DFT results

At the HSE06 ΔSCF on r2SCAN geometries level, a Ga atom (neighbours O at 1.87, 1.87, 1.89, 2.01 and 2.16 Å; nearest metal Zn at 2.83 Å; 2.48 Å from the defect) at an O vacancy (charge +2; the missing O was bonded to 2 Ga and 1 Zn; nearest metals Ga at 2.5 Å, Zn at 2.7 Å, Ga at 2.7 Å, Ga at 2.9 Å and Ga at 3.1 Å) in amorphous In-Ga-Zn-O (In:Ga:Zn = 1:2:1) (remark: not checked against measurements; a learned potential made the glass; without the cell's charged background, about 0.2 eV higher per unit of positive charge) shows a core-electron binding energy shift ΔCEBE of Ga 2p from the Ga mean in the defect-free film of 0.82 eV. At the DD-PBE0 on HSE06 geometries level, Al on C's site next to Al on C's site in C (space group Fd-3m) (charge +1, spin 1/2, about Cs symmetry, nucleus: Al with 9 C at 1.78 to 2.13 Å and 1 Al at 2.19 Å, part of the defect, 3.56 Å from the atom with the most spin) (remark: the isotropic part lacks core polarization) shows a ²⁷Al Fermi contact coupling A_iso of -6.15 MHz and a ²⁷Al dipolar hyperfine coupling b (A∥ = a_iso + 2b) of 1.65 MHz.